Task: estimate the ωB97M-V//r²SCAN+rVV10 result for NMe3 adsorbed on amorphous SiO2 with 2.1 OSiMe3 and 2.1 OH per nm² (not dissociated, surface concentration 0.69E14 cm-2) (remark: not checked against measurements; one small patch, and a learned potential made the glass; the surface is metastable, as it has a lower form).
Answer: electronic adsorption energy ΔE_ads, exothermic negative -0.48 eV

Q: What does rev-vdW-DF2//r²SCAN+rVV10 give for SiH(NMe2)3 adsorbed on Si(100)-(2×1), with one NH2 and one H on each dimer, and every NH2 on the same side of the row (not dissociated, surface concentration 0.85E14 cm-2) (remark: not checked against measurements)?
A: The electronic adsorption energy ΔE_ads, exothermic negative is -0.57 eV.

Task: estimate the r²SCAN+rVV10 result for W(CO)6 adsorbed on fluorinated monoclinic HfO2(-111), with 18.3 F per nm² (coverage 0.76 per nm², intact) (remark: not checked against measurements; the surface is metastable, as it has a lower form; a bond of the surface opens).
Answer: electronic adsorption energy ΔE_ads, exothermic negative -0.72 eV

Q: What does rev-vdW-DF2//r²SCAN+rVV10 give for SiH2 adsorbed on the amorphous Al2O3 surface carrying 7.2 OH per square nanometre (not dissociated, surface concentration 0.90E14 cm-2) (remark: not checked against measurements; one small patch, and a learned potential made the glass; the surface is metastable, as it has a lower form; at best metastable, as a reacted form is lower in r2SCAN+rVV10; a bond of the surface opens)?
A: The electronic adsorption energy ΔE_ads, exothermic negative is -1.90 eV.